[DFT (PBEsol)] CsReN2F2 (C2/c), -2% uniaxial strain along [100]: a-axis lattice constant = 9.032 Å, b = 8.001 Å, length of lattice vector c = 6.532 Å, volumetric mass density = 5.756 g/cm3, nearest-neighbor distance averaged over all atoms = 1.997 Å, min. N–1NN distance = 1.743 Å
[DFT (PBE)] SnSi7 (P-43m): a-axis lattice constant = 5.611 Å, volumetric mass density = 2.963 g/cm3, nearest-neighbor distance averaged over all atoms = 2.413 Å
[DFT (PBE)] Ta4Mn2B (Fd-3m): a-axis lattice constant = 11.81 Å
[r2SCAN+D3(BJ)] MoSTe (R3m), -1.6% biaxial strain in the (0001) plane: a-axis lattice constant = 3.298 Å, length of lattice vector c = 19.85 Å, volumetric mass density = 6.813 g/cm3, nearest-neighbor distance averaged over all atoms = 2.508 Å, min. Mo–1NN distance = 2.411 Å, first-shell Mo bond distance (max.) = 2.701 Å